DFT results

| Formula | Space group | Method | Result |
|---|---|---|---|
| NaMnF4 | P21/c | DFT-HSE06 | calculated minimum direct energy gap 3.99 eV |
| beta1-K2ThF6 | - | DFT-HSE06 | calculated band gap 9.0 eV |